According to r2SCAN, LaZnAl(100) (space group No. 44) (4.6 Å thick) has a density of states within about 0.2 eV of the Fermi level of 1.039 states/eV per atom.
According to PBEsol, Ir3Co5 (space group No. 139) has a density of states within about 0.4 eV of the Fermi level of 1.387 states/eV per atom, a spin polarisation near the Fermi level of -10.30 % and a largest spin moment on one atom of 1.655 μB.
At the HSE06 level, a Ca_K center (12-fold site) in K4Ru2OCl10 (space group No. 139) (12.5% Ca doping) (remark: doubtful: the cells may be in different spin or electronic states, so their differences needn't come from the stated change) shows a computed widest gap near the Fermi level of 0.898 eV and a computed gap between filled and empty levels of 0.898 eV.
According to r2SCAN, a film with its surfaces parallel to the (001) planes of VPd (~12 Å thick, outermost Pd replaced by Ni) has a work function of 4.94 eV.
According to PBEsol, Fe6Ga (space group No. 166) has a volume of 11.2 Å³/atom.
According to r2SCAN, CaScSe2 (space group P4/nmm) has a lattice constant a of 4.016 Å, a lattice constant c of 11.40 Å, a density of 4.390 g/cm³, a mean distance to the nearest neighbour of 2.762 Å and a shortest distance between two atoms of 2.690 Å.
At the r2SCAN level, a Mn_Co center in CoCu7 (space group No. 123) (on 1 of 4 sublattice sites) shows a density of states within about 0.4 eV of the Fermi level of 0.373 states/eV per atom, a spin polarisation near the Fermi level of -24.51 %, a net spin moment of the cell of 9.322 μB and a largest spin moment on one atom of 3.928 μB.
At the PBEsol level, the (100) surface of Zr3Se2 (space group I4/mmm) (7.3 Å film) shows a work function of 3.79 eV.
According to LDA, a V_Ba (q = 0) center in BaMg2S3 (space group No. 71) (periodic cell with 30 atoms) (remark: doubtful) has a net spin moment of the cell of 0.001 μB.
At the BEEF-vdW level, a S_O center in Ba3SnO (space group No. 74) (on 1 of 6 sublattice sites) (remark: doubtful: it includes the strain energy of another functional's geometry) shows a substitution energy of 1.86 eV.
At the B1WC level, a V_Ti (q = 0) center (5-fold site) in Ti3SiO8 (space group No. 8) (periodic cell with 36 atoms) (remark: doubtful: the moment doesn't fit the electron count, so bands are partly filled on this k-mesh) shows a computed widest gap near the Fermi level of 1.883 eV, a computed gap between filled and empty levels of 0.000 eV, a net spin moment of the cell of 3 μB and a largest spin moment on one atom of 1.289 μB.
According to MACE-MPA-0+D3(BJ) (machine-learned potential), an Er_Sc center in thortveitite-type Sc2Si2O7 (on 1 of 8 sublattice sites) has a substitution energy of -0.54 eV.
According to HSEsol, a Fe_Cu center (site 1 of 3) in Ca3Cu4 (space group No. 148) (on 1 of 16 sublattice sites) has a density of states within about 0.4 eV of the Fermi level of 0.355 states/eV per atom, a spin polarisation near the Fermi level of 0.58 %, a net spin moment of the cell of 2.009 μB and a largest spin moment on one atom of 2.938 μB.
At the HSE06+D3(BJ) level, N substituting for O (site 3 of 3) in V2O5 (space group P21/c) (10% N) (remark: doubtful) shows a computed widest gap near the Fermi level of 1.929 eV. When undoped V2O5 (Pmmn) is measured, the band gap is 2.23 eV.
At the r2SCAN level, a neutral S vacancy (next to 6 Sc) in Sc3HfC2S2 (space group P3m1) (32-atom cell) shows a mean outward shift of the defect site's first shell of neighbours of 0.008 Å and a largest shift of a host atom of 0.025 Å.
According to PBEsol, Ti2MoGe6(001) (space group No. 21) (6.7 Å thick) has a density of states within about 0.2 eV of the Fermi level of 0.969 states/eV per atom.
At the HSE06 level, Ga3Al2As4Sb(010) (space group No. 8) (8.2 Å thick) shows a mean distance to the nearest neighbour of 2.460 Å, a distance between the film's outermost nuclei of 7.015 Å and a shortest distance between two atoms of 2.421 Å.
At the HSE06 level, MgZn2Te3(010) (space group No. 36) (11.4 Å thick) shows a surface energy of 0.33 J/m2.
According to HSE06, an Al_Pt center (site 2 of 2) in RhPt4Cu7 (space group No. 164) (25% Al doping) has a density of states within about 0.4 eV of the Fermi level of 0.394 states/eV per atom.
At the HSE06 level, Ti5W (space group No. 65) shows a formation energy of 0.07 eV/atom.
At the PET-OMat-S (machine-learned potential) level, Hf5Fe4Zn (space group No. 123) (remark: without LO-TO splitting) shows a highest zone-center phonon frequency of 234 cm-1.
At the r2SCAN level, WPd2Ag (space group P4/mmm) shows a volume of 15.5 Å³/atom.
According to HSE06, a neutral In interstitial in BaMg4In8 (space group C2/m) (26-atom cell, from the pure elements) (remark: doubtful: it includes the strain energy of another functional's geometry) has a formation energy of 1.81 eV.
According to r2SCAN, the (100) surface of TaFeSi (space group Pnma) (9.2 Å film) has a mean distance to the nearest neighbour of 2.411 Å, a distance between the film's outermost nuclei of 9.080 Å and a shortest distance between two atoms of 2.273 Å.